Relaxed structures from a DFT study of these cases:
- an O vacancy with added NH near the interface of SiO2 on the polar faces of GaN
- an O vacancy near the interface of SiO2 on the polar faces of GaN

They can include metastable forms and reference structures, such as a clean host or a free molecule. Learned potentials proposed many of the starting structures, and made any amorphous part.

A periodic cell (Ga79H7N76O72Si33, charge +1, net moment 1 μB), relaxed in r2SCAN:
267
Lattice="11.4786 0 0 -0.4415 11.4701 0 0.483 -0.349 25.1699" pbc="T T T"
N 2.309 8.856 0.436
N 8.465 7.208 0.513
N 4.604 11.127 0.605
N 9.392 4.189 0.706
N 6.259 4.889 0.747
N 3.232 5.741 0.719
N 0.126 6.486 0.724
N 5.418 8.023 0.687
N 10.719 9.572 0.831
N 1.899 0.47 0.854
N 10.326 1.195 0.911
N 7.21 1.934 0.9
N 1.021 3.476 0.856
N 7.731 10.366 0.851
N 4.124 2.731 0.972
Ga 4.081 9.359 1.212
Ga 3.729 0.891 1.35
Ga 8.025 5.438 1.267
Ga 1.89 7.071 1.26
Ga 10.262 7.743 1.252
Ga 7.207 8.558 1.323
Ga 1.039 10.098 1.318
Ga 6.768 0.123 1.386
Ga 8.99 2.438 1.44
Ga 2.775 4.004 1.436
Ga 11.133 4.745 1.366
Ga 5.01 6.212 1.367
Ga 0.574 1.711 1.504
Ga 5.896 3.195 1.525
Ga 9.465 10.897 1.498
N 1.915 7.054 3.247
N 10.267 7.783 3.248
N 4.109 9.325 3.219
N 3.695 0.896 3.337
N 11.163 4.727 3.331
N 8.079 5.498 3.262
N 5.007 6.262 3.312
N 7.209 8.543 3.282
N 1.038 10.078 3.287
N 6.772 0.128 3.353
N 0.599 1.683 3.429
N 8.972 2.441 3.397
N 5.892 3.195 3.442
N 2.784 3.983 3.374
N 9.436 10.853 3.426
Ga 3.236 5.781 3.936
Ga 0.138 6.53 3.894
Ga 8.524 7.264 3.933
Ga 5.432 8.056 3.914
Ga 2.368 8.822 3.921
Ga 10.758 9.546 3.946
Ga 1.929 0.384 3.965
Ga 10.307 1.175 4.03
Ga 7.215 1.905 4.015
Ga 4.107 2.685 3.992
Ga 1.018 3.478 4
Ga 9.391 4.241 3.968
Ga 6.336 5.003 3.977
Ga 7.656 10.32 3.971
Ga 4.564 11.084 3.953
N 1.919 0.386 5.931
N 4.115 2.696 5.947
N 1.025 3.461 5.944
N 9.393 4.235 5.929
N 6.334 5.003 5.932
N 3.258 5.772 5.887
N 0.154 6.527 5.873
N 8.531 7.272 5.903
N 5.454 8.052 5.893
N 2.379 8.83 5.89
N 10.77 9.561 5.91
N 7.667 10.323 5.937
N 4.577 11.089 5.925
N 10.316 1.163 5.989
N 7.213 1.916 5.961
Ga 3.687 0.897 6.535
Ga 2.793 4.001 6.527
Ga 11.169 4.742 6.514
Ga 1.934 7.04 6.494
Ga 10.295 7.789 6.527
Ga 6.786 0.128 6.565
Ga 0.617 1.672 6.575
Ga 8.976 2.444 6.565
Ga 5.895 3.217 6.553
Ga 8.082 5.506 6.595
Ga 5.015 6.275 6.56
Ga 7.216 8.543 6.562
Ga 4.142 9.31 6.562
Ga 1.045 10.076 6.56
Ga 9.443 10.823 6.557
N 1.962 7.044 8.431
N 6.803 0.134 8.529
N 3.69 0.904 8.492
N 8.977 2.427 8.519
N 5.894 3.222 8.509
N 2.781 4.02 8.469
N 11.163 4.729 8.461
N 5.032 6.271 8.531
N 10.29 7.794 8.486
N 7.233 8.546 8.535
N 4.164 9.309 8.547
N 1.054 10.08 8.547
N 9.468 10.813 8.527
N 0.637 1.671 8.575
N 8.072 5.496 8.573
Ga 4.096 2.729 9.048
Ga 0.19 6.528 8.994
Ga 10.305 1.146 9.089
Ga 7.201 1.937 9.146
Ga 1.035 3.515 9.105
Ga 9.413 4.211 9.143
Ga 2.377 8.788 9.135
Ga 4.584 11.127 9.109
Ga 1.973 0.374 9.176
Ga 6.298 4.982 9.24
Ga 3.26 5.781 9.161
Ga 8.546 7.277 9.198
Ga 5.499 8.021 9.201
Ga 10.783 9.53 9.194
Ga 7.697 10.325 9.164
N 4.035 2.762 10.933
N 0.257 6.526 10.864
N 10.339 1.139 11.056
N 7.178 1.94 11.108
N 0.986 3.524 11.119
N 9.406 4.177 11.096
N 3.274 5.786 11.086
N 2.422 8.8 11.102
N 7.754 10.347 11.113
N 4.569 11.153 11.085
N 8.544 7.262 11.189
N 5.524 8.046 11.233
N 10.834 9.466 11.212
N 1.994 0.402 11.286
N 6.247 4.956 11.264
Ga 0.619 1.705 11.405
Ga 4.181 9.346 11.473
Ga 11.141 4.861 11.605
Ga 6.823 0.14 11.704
Ga 3.813 1.055 11.745
Ga 8.965 2.4 11.718
Ga 5.763 3.119 11.726
Ga 10.384 7.589 11.666
Ga 9.53 10.805 11.715
Ga 2.794 4.029 11.769
Ga 8.051 5.438 11.77
Ga 1.931 6.994 11.781
Ga 7.294 8.601 11.902
Ga 1.131 10.011 11.873
Ga 4.943 6.276 11.973
O 10.656 6.027 13.078
O 4.882 2.024 13.197
H 2.745 3.935 13.291
H 1.691 6.92 13.283
O 6.109 11.213 13.423
O 8.885 1.899 13.47
O 8.196 5.275 13.558
N 10.064 11.186 13.565
O 7.427 8.935 13.709
O 1.262 9.762 13.68
O 4.734 6.418 13.792
H 10.758 10.592 14.035
Si 9.609 5.567 14.255
Si 9.561 0.891 14.492
Si 6.896 10.273 14.455
Si 4.923 2.399 14.807
O 6.03 3.604 14.871
O 3.045 8.082 14.919
Si 2.242 9.487 14.943
O 3.366 10.672 14.937
O 10.121 4.227 14.982
Si 3.846 6.677 15.123
O 8.171 11.172 15.055
O 3.47 2.894 15.313
O 2.752 5.462 15.306
O 9.593 6.817 15.285
O 10.479 1.659 15.559
O 5.377 1.145 15.712
O 0.941 3.436 15.715
O 5.853 10.089 15.684
Si 2.452 3.996 15.935
Si 10.847 3.201 15.993
O 7.32 5.831 16.005
Si 4.57 11.049 15.972
Si 6.731 4.306 16.163
O 1.393 9.584 16.295
Si 8.467 6.926 16.436
O 4.698 6.783 16.538
O 7.86 3.288 16.708
O 8.112 8.502 16.652
O 10.386 9.9 16.855
O 5.564 4.442 17.282
O 10.291 3.362 17.518
O 2.604 4.087 17.516
Si 0.378 9.607 17.529
Si 8.912 9.64 17.506
O 4.083 10.818 17.487
O 7.967 10.936 17.708
Si 5.201 5.929 17.852
O 9.054 6.448 17.864
Si 8.75 3.195 18.075
O 0.426 8.173 18.294
O 0.804 10.807 18.546
O 6.539 6.431 18.668
O 8.498 1.798 18.828
Si 2.682 4.854 18.922
O 4.006 5.797 18.926
Si 4.764 -0.161 19.018
Si 7.9 0.306 19.015
O 9.298 9.195 19.019
O 6.308 0.288 19.136
O 8.27 4.355 19.106
O 1.388 5.8 19.148
Si 8.067 5.968 19.066
O 3.886 1.18 19.265
Si 0.921 7.292 19.57
O 2.796 3.656 19.981
O 3.927 10.065 19.999
Si 1.103 -0.148 20.092
O 2.211 8.026 20.207
O 1.576 1.38 20.342
Si 3.047 2.1 20.314
Si 9.341 10.104 20.375
O 8.041 11.061 20.354
O 8.537 6.624 20.454
O 10.593 11.118 20.495
O 11.173 7.126 20.633
Si 2.791 9.356 20.928
O 1.57 10.411 21.061
Si 9.718 7.359 21.292
O 9.417 8.943 21.48
O 3.93 2.189 21.663
O 5.342 0.042 22.324
O 3.215 8.907 22.437
Si 4.825 1.482 22.795
O 9.64 6.744 22.812
O 5.715 8.965 23.404
O 4.928 4.475 23.503
O 11.066 4.592 23.539
O 1.111 7.65 23.52
O 6.049 2.241 23.554
O 9.785 2.224 23.624
O 8.372 4.415 23.64
O 2.332 5.041 23.564
O 1.128 1.187 23.734
O 6.968 6.56 23.655
O 7.796 -0.249 23.802
O 4.273 6.915 23.804
O 8.312 8.631 23.847
Si 2.29 8.695 23.774
O 9.921 10.645 23.827
Ga 5.607 10.709 23.768
Ga 0.767 5.896 23.929
Si 8.524 7.043 23.944
O 1.663 10.202 23.876
O 3.706 1.044 23.955
Si 9.8 3.766 24.048
Ga 6.61 4.003 23.96
Ga 10.863 0.888 24.103
Si 3.783 5.383 24.089
Si 5.734 7.564 24.084
Si 8.453 10.167 24.247
Si 2.322 0.282 24.262
H 7.669 1.552 25.043
H 1.512 3.073 25.001
H 11.146 9.344 24.984
H 4.687 2.404 25.125

A periodic cell (Ga79H7N76O72Si33, charge +1, net moment 1 μB), relaxed in r2SCAN:
267
Lattice="11.4786 0 0 -0.4415 11.4701 0 0.483 -0.349 25.1699" pbc="T T T"
N 2.307 8.847 0.437
N 8.462 7.202 0.508
N 4.598 11.116 0.605
N 9.387 4.184 0.699
N 6.254 4.882 0.747
N 3.227 5.733 0.72
N 0.124 6.481 0.721
N 5.413 8.013 0.689
N 1.895 0.464 0.844
N 1.015 3.47 0.849
N 10.715 9.565 0.825
N 7.726 10.356 0.844
N 10.32 1.189 0.905
N 7.203 1.927 0.896
N 4.116 2.723 0.967
Ga 4.077 9.35 1.218
Ga 8.02 5.432 1.267
Ga 1.886 7.062 1.268
Ga 10.258 7.736 1.252
Ga 7.202 8.55 1.323
Ga 1.035 10.091 1.315
Ga 6.764 0.116 1.385
Ga 3.724 0.885 1.351
Ga 8.983 2.433 1.435
Ga 2.768 3.996 1.438
Ga 11.128 4.739 1.363
Ga 5.003 6.203 1.372
Ga 0.569 1.705 1.498
Ga 5.886 3.187 1.524
Ga 9.46 10.89 1.492
N 10.259 7.775 3.245
N 4.099 9.317 3.222
N 6.761 0.121 3.346
N 3.686 0.89 3.333
N 11.154 4.723 3.323
N 8.068 5.494 3.259
N 4.994 6.255 3.316
N 1.906 7.046 3.253
N 7.198 8.535 3.279
N 1.03 10.07 3.28
N 0.591 1.678 3.419
N 8.96 2.438 3.389
N 5.877 3.19 3.44
N 2.774 3.977 3.372
N 9.427 10.845 3.417
Ga 3.224 5.77 3.947
Ga 0.128 6.521 3.902
Ga 8.515 7.26 3.934
Ga 5.423 8.048 3.918
Ga 2.357 8.815 3.927
Ga 10.75 9.539 3.943
Ga 1.919 0.377 3.96
Ga 10.296 1.17 4.021
Ga 7.201 1.9 4.007
Ga 4.092 2.679 3.999
Ga 1.007 3.473 3.996
Ga 9.384 4.239 3.964
Ga 6.325 4.996 3.978
Ga 7.645 10.314 3.966
Ga 4.553 11.079 3.955
N 1.906 0.378 5.919
N 7.189 1.911 5.948
N 1.008 3.458 5.931
N 9.385 4.24 5.92
N 6.318 4.998 5.93
N 3.24 5.759 5.9
N 0.141 6.516 5.883
N 8.519 7.271 5.903
N 5.441 8.044 5.898
N 2.364 8.823 5.897
N 10.759 9.552 5.903
N 7.65 10.317 5.925
N 4.56 11.086 5.925
N 10.298 1.159 5.971
N 4.09 2.691 5.954
Ga 3.664 0.889 6.545
Ga 8.954 2.447 6.54
Ga 5.873 3.211 6.549
Ga 11.162 4.726 6.533
Ga 1.919 7.033 6.501
Ga 10.284 7.784 6.532
Ga 9.427 10.817 6.542
Ga 6.773 0.123 6.561
Ga 0.604 1.668 6.563
Ga 2.76 3.988 6.552
Ga 8.068 5.503 6.589
Ga 4.998 6.266 6.564
Ga 7.205 8.543 6.564
Ga 4.129 9.306 6.561
Ga 1.028 10.078 6.564
N 1.947 7.038 8.443
N 6.79 0.128 8.524
N 3.66 0.895 8.501
N 0.619 1.661 8.524
N 8.941 2.446 8.474
N 5.864 3.219 8.504
N 2.73 4.001 8.501
N 11.161 4.707 8.487
N 5.005 6.261 8.541
N 10.284 7.784 8.496
N 7.222 8.55 8.539
N 4.152 9.307 8.548
N 9.452 10.806 8.497
N 8.051 5.5 8.562
N 1.034 10.086 8.552
Ga 10.287 1.165 9.032
Ga 4.068 2.721 9.049
Ga 0.177 6.509 8.999
Ga 7.184 1.937 9.127
Ga 9.392 4.212 9.13
Ga 2.359 8.796 9.114
Ga 4.569 11.131 9.104
Ga 1.922 0.397 9.214
Ga 0.99 3.442 9.196
Ga 6.285 4.972 9.23
Ga 3.231 5.757 9.164
Ga 8.532 7.274 9.194
Ga 5.488 8.016 9.19
Ga 10.759 9.537 9.189
Ga 7.698 10.335 9.173
N 10.25 1.18 10.91
N 4.007 2.755 10.938
N 0.248 6.507 10.885
N 7.141 1.945 11.085
N 9.379 4.202 11.077
N 3.246 5.749 11.113
N 2.417 8.806 11.094
N 7.771 10.359 11.13
N 4.567 11.153 11.089
N 0.919 3.41 11.229
N 8.537 7.258 11.182
N 5.518 8.037 11.229
N 10.816 9.474 11.231
N 1.953 0.4 11.269
N 6.234 4.947 11.264
Ga 4.186 9.348 11.445
Ga 11.127 4.82 11.623
Ga 6.826 0.149 11.706
Ga 3.766 1.036 11.703
Ga 8.938 2.408 11.656
Ga 5.736 3.105 11.715
Ga 1.92 7 11.732
Ga 10.369 7.597 11.661
Ga 9.572 10.906 11.711
Ga 0.442 1.552 11.784
Ga 2.732 3.969 11.792
Ga 8.04 5.439 11.767
Ga 1.121 10.033 11.833
Ga 4.941 6.264 11.928
Ga 7.307 8.611 11.888
O 10.69 6.035 13.094
O 4.874 2.015 13.199
N 11.025 0.359 13.263
H 2.78 3.918 13.318
O 8.904 2 13.433
O 6.172 11.236 13.438
O 8.209 5.299 13.561
O 7.44 8.907 13.693
O 1.351 9.823 13.67
O 4.745 6.439 13.782
H 11.211 11.223 13.796
H 2.256 7.507 13.944
Si 9.746 0.971 14.321
Si 9.622 5.588 14.254
Si 7.069 10.318 14.407
O 2.778 7.878 14.744
Si 4.933 2.376 14.8
O 8.45 11.133 14.787
O 6.005 3.617 14.882
Si 2.258 9.54 14.945
O 3.599 10.416 14.947
O 10.144 4.274 15.012
Si 3.894 6.545 15.122
O 2.793 5.373 15.285
O 9.6 6.846 15.276
O 3.472 2.82 15.354
O 10.429 1.701 15.592
O 5.383 1.114 15.697
O 0.937 3.412 15.744
O 6.105 10.175 15.723
Si 10.828 3.216 16.014
Si 2.454 3.919 15.959
O 7.291 5.897 15.988
Si 4.742 11.001 15.983
Si 6.724 4.358 16.143
O 1.515 9.569 16.338
Si 8.474 6.967 16.418
O 4.641 6.87 16.53
O 7.846 3.36 16.721
O 8.168 8.548 16.652
O 10.483 9.887 16.832
O 5.53 4.524 17.238
O 10.284 3.418 17.542
O 2.61 4.105 17.526
Si 0.442 9.588 17.549
Si 8.999 9.681 17.482
O 4.185 10.763 17.475
O 8.095 11.008 17.67
O 9.044 6.464 17.846
Si 5.195 5.991 17.852
Si 8.741 3.251 18.083
O 0.487 8.14 18.279
O 0.872 10.783 18.56
O 6.531 6.495 18.651
O 8.49 1.852 18.828
Si 2.705 4.86 18.936
O 3.997 5.854 18.91
Si 4.835 -0.198 19.011
Si 7.97 0.333 18.985
O 9.379 9.237 18.999
O 6.379 0.248 19.109
O 8.241 4.401 19.119
Si 8.06 6.014 19.058
O 3.954 1.146 19.246
O 1.405 5.782 19.202
Si 0.943 7.286 19.593
O 2.898 3.653 19.966
O 3.984 10.031 19.99
Si 1.169 -0.135 20.096
O 2.22 8.041 20.224
O 1.636 1.4 20.297
Si 3.122 2.089 20.289
O 8.116 11.099 20.327
O 8.528 6.683 20.436
Si 9.404 10.131 20.366
O 10.665 11.13 20.507
O 11.173 7.138 20.625
Si 2.839 9.358 20.942
O 1.654 10.453 21.072
Si 9.72 7.382 21.291
O 9.445 8.97 21.472
O 3.985 2.175 21.643
O 5.35 0.02 22.329
O 3.24 8.899 22.448
Si 4.846 1.465 22.799
O 9.633 6.746 22.797
O 5.723 8.95 23.404
O 4.924 4.456 23.506
O 11.059 4.599 23.532
O 1.124 7.639 23.506
O 6.063 2.227 23.559
O 9.791 2.224 23.612
O 8.37 4.411 23.633
O 2.332 5.028 23.56
O 1.126 1.173 23.719
O 6.968 6.551 23.654
O 7.795 -0.258 23.797
O 4.274 6.9 23.801
O 8.317 8.625 23.833
Si 2.3 8.685 23.778
O 9.918 10.642 23.821
Ga 5.607 10.69 23.78
O 3.703 1.041 23.939
Ga 0.771 5.89 23.931
Si 8.522 7.038 23.94
O 1.67 10.191 23.868
Si 9.799 3.764 24.043
Ga 6.611 3.995 23.965
Ga 10.862 0.885 24.1
Si 3.781 5.369 24.092
Si 5.733 7.551 24.088
Si 8.452 10.16 24.243
Si 2.323 0.273 24.253
H 7.657 1.546 25.039
H 1.51 3.07 24.995
H 11.142 9.335 24.978
H 4.674 2.398 25.121

A periodic cell (Ga79H7N76O72Si33), relaxed in r2SCAN:
267
Lattice="11.4786 0 0 -0.4415 11.4701 0 0.483 -0.349 25.1699" pbc="T T T"
N 2.313 8.846 0.432
N 8.468 7.2 0.505
N 4.603 11.113 0.603
N 9.391 4.181 0.697
N 6.258 4.879 0.744
N 3.232 5.731 0.716
N 0.128 6.479 0.716
N 5.419 8.009 0.685
N 1.899 0.46 0.844
N 1.02 3.466 0.847
N 10.719 9.561 0.823
N 7.73 10.354 0.843
N 10.323 1.186 0.904
N 7.208 1.923 0.896
N 4.121 2.72 0.965
Ga 4.082 9.346 1.218
Ga 8.024 5.43 1.267
Ga 1.89 7.061 1.265
Ga 10.263 7.733 1.253
Ga 7.207 8.546 1.323
Ga 1.04 10.087 1.315
Ga 6.767 0.112 1.387
Ga 3.728 0.881 1.353
Ga 8.987 2.43 1.437
Ga 2.773 3.993 1.436
Ga 11.132 4.737 1.362
Ga 5.007 6.2 1.371
Ga 0.574 1.701 1.499
Ga 5.89 3.183 1.524
Ga 9.464 10.886 1.493
N 1.909 7.04 3.248
N 10.261 7.769 3.243
N 4.103 9.311 3.219
N 6.763 0.114 3.346
N 3.689 0.884 3.332
N 11.157 4.716 3.319
N 8.07 5.488 3.256
N 4.997 6.249 3.312
N 7.201 8.529 3.276
N 1.033 10.063 3.278
N 0.594 1.67 3.418
N 8.963 2.431 3.388
N 5.88 3.184 3.438
N 2.777 3.971 3.368
N 9.429 10.838 3.416
Ga 3.227 5.763 3.949
Ga 0.131 6.515 3.904
Ga 8.518 7.253 3.936
Ga 5.425 8.042 3.922
Ga 2.36 8.809 3.929
Ga 10.754 9.533 3.947
Ga 1.922 0.369 3.966
Ga 10.3 1.163 4.026
Ga 7.203 1.893 4.012
Ga 4.094 2.673 4.003
Ga 1.01 3.466 3.998
Ga 9.386 4.233 3.966
Ga 6.327 4.99 3.981
Ga 7.648 10.308 3.971
Ga 4.555 11.072 3.96
N 1.908 0.367 5.919
N 7.189 1.902 5.948
N 1.011 3.447 5.928
N 9.385 4.231 5.917
N 6.319 4.989 5.928
N 3.243 5.748 5.895
N 0.141 6.507 5.877
N 8.519 7.263 5.9
N 5.441 8.036 5.895
N 2.365 8.814 5.892
N 10.762 9.543 5.9
N 7.651 10.309 5.926
N 4.561 11.076 5.924
N 10.3 1.15 5.97
N 4.091 2.681 5.953
Ga 8.955 2.437 6.545
Ga 11.163 4.715 6.535
Ga 1.921 7.024 6.504
Ga 10.285 7.775 6.537
Ga 9.43 10.806 6.549
Ga 6.772 0.114 6.571
Ga 3.666 0.879 6.555
Ga 0.607 1.658 6.571
Ga 5.872 3.203 6.557
Ga 2.762 3.979 6.56
Ga 8.068 5.495 6.594
Ga 4.998 6.258 6.572
Ga 7.204 8.534 6.572
Ga 4.128 9.296 6.571
Ga 1.031 10.066 6.576
N 1.947 7.024 8.433
N 6.786 0.117 8.528
N 3.662 0.881 8.505
N 0.622 1.646 8.525
N 8.941 2.433 8.473
N 5.862 3.209 8.504
N 2.731 3.989 8.501
N 11.159 4.69 8.479
N 5.006 6.253 8.538
N 10.281 7.774 8.49
N 7.218 8.54 8.538
N 4.149 9.294 8.547
N 9.455 10.792 8.498
N 8.049 5.49 8.56
N 1.037 10.07 8.554
Ga 10.289 1.151 9.04
Ga 0.177 6.496 9.001
Ga 7.182 1.929 9.133
Ga 4.066 2.708 9.062
Ga 9.391 4.201 9.134
Ga 2.358 8.773 9.137
Ga 4.565 11.113 9.122
Ga 1.924 0.38 9.231
Ga 0.99 3.43 9.204
Ga 6.28 4.964 9.243
Ga 3.23 5.749 9.179
Ga 8.53 7.265 9.202
Ga 5.484 8.006 9.207
Ga 10.765 9.521 9.204
Ga 7.7 10.322 9.179
N 10.252 1.163 10.914
N 4.005 2.738 10.946
N 0.245 6.49 10.867
N 7.141 1.938 11.082
N 9.373 4.19 11.074
N 3.244 5.741 11.103
N 2.414 8.764 11.094
N 7.774 10.348 11.128
N 4.562 11.13 11.105
N 0.916 3.395 11.227
N 8.53 7.252 11.182
N 5.516 8.027 11.233
N 10.822 9.456 11.236
N 1.957 0.378 11.27
N 6.231 4.937 11.259
Ga 4.167 9.32 11.477
Ga 11.125 4.814 11.614
Ga 6.827 0.139 11.699
Ga 3.766 1.023 11.727
Ga 8.941 2.396 11.658
Ga 5.735 3.099 11.729
Ga 10.374 7.571 11.665
Ga 9.58 10.886 11.72
Ga 0.448 1.531 11.789
Ga 2.732 3.972 11.796
Ga 8.033 5.432 11.77
Ga 1.912 6.967 11.785
Ga 7.3 8.605 11.899
Ga 1.139 9.998 11.868
Ga 4.928 6.248 11.962
O 10.644 6.033 13.062
O 4.888 2.042 13.211
N 11.032 0.337 13.265
H 2.756 3.932 13.321
H 1.676 6.931 13.291
O 6.642 -0.17 13.441
O 8.934 2.007 13.435
O 8.187 5.307 13.564
O 7.43 8.947 13.696
O 1.398 9.819 13.672
O 4.777 6.382 13.787
H 11.228 11.202 13.794
Si 9.606 5.595 14.248
Si 9.769 0.974 14.328
Si 7.06 10.357 14.417
Si 4.953 2.432 14.811
O 8.453 11.156 14.812
O 6.049 3.648 14.874
O 3.121 8.088 14.877
Si 2.357 9.512 14.931
O 3.523 10.655 14.937
O 10.137 4.283 15.002
Si 3.897 6.681 15.109
O 3.5 2.918 15.336
O 2.787 5.49 15.318
O 9.609 6.859 15.265
O 10.485 1.719 15.573
O 5.422 1.201 15.74
O 0.963 3.485 15.712
O 6.066 10.224 15.707
Si 2.477 4.024 15.935
Si 10.867 3.242 15.991
O 7.344 5.879 16.014
Si 4.714 11.083 15.967
Si 6.762 4.347 16.156
O 1.52 9.598 16.299
Si 8.502 6.972 16.426
O 4.743 6.814 16.528
O 7.894 3.339 16.709
O 8.179 8.552 16.653
O 10.493 9.899 16.841
O 5.602 4.477 17.288
O 10.331 3.422 17.527
O 2.621 4.119 17.52
Si 0.48 9.604 17.51
Si 9.014 9.681 17.482
O 4.198 10.809 17.475
O 8.104 11.005 17.675
Si 5.242 5.967 17.843
O 9.09 6.486 17.855
Si 8.79 3.245 18.068
O 0.509 8.166 18.277
O 0.896 10.795 18.545
O 6.573 6.477 18.668
O 8.54 1.851 18.829
Si 2.736 4.876 18.924
O 4.043 5.842 18.914
Si 4.857 -0.173 19.005
Si 7.993 0.34 18.986
O 9.38 9.23 19.003
O 6.402 0.275 19.124
O 8.301 4.398 19.108
Si 8.101 6.009 19.055
O 1.44 5.805 19.201
O 3.977 1.168 19.262
Si 0.972 7.308 19.579
O 2.905 3.668 19.965
O 4.011 10.055 19.992
Si 1.188 -0.128 20.075
O 2.247 8.061 20.224
O 1.642 1.412 20.287
Si 3.125 2.106 20.285
O 8.137 11.105 20.331
O 8.568 6.667 20.445
Si 9.421 10.13 20.36
O 10.687 11.124 20.499
O 11.208 7.155 20.628
Si 2.862 9.38 20.933
O 1.677 10.475 21.066
Si 9.752 7.386 21.287
O 9.463 8.972 21.474
O 3.972 2.184 21.657
O 5.357 0.027 22.328
O 3.251 8.919 22.449
Si 4.843 1.468 22.797
O 9.658 6.755 22.802
O 5.734 8.951 23.406
O 4.931 4.461 23.503
O 11.067 4.592 23.533
O 1.136 7.638 23.5
O 6.061 2.228 23.562
O 9.794 2.221 23.611
O 8.375 4.407 23.629
O 2.337 5.029 23.559
O 6.98 6.552 23.649
O 1.131 1.176 23.723
O 7.799 -0.256 23.798
O 4.282 6.901 23.797
O 8.324 8.627 23.831
Si 2.306 8.69 23.77
O 9.923 10.642 23.822
Ga 5.611 10.693 23.777
O 3.709 1.032 23.942
Ga 0.775 5.89 23.925
Si 8.535 7.04 23.934
O 1.662 10.19 23.869
Si 9.804 3.76 24.042
Ga 6.616 3.995 23.963
Ga 10.867 0.883 24.1
Si 3.787 5.371 24.089
Si 5.743 7.55 24.084
Si 8.456 10.161 24.241
Si 2.325 0.27 24.253
H 7.663 1.541 25.039
H 1.514 3.064 24.993
H 11.147 9.331 24.976
H 4.681 2.393 25.119
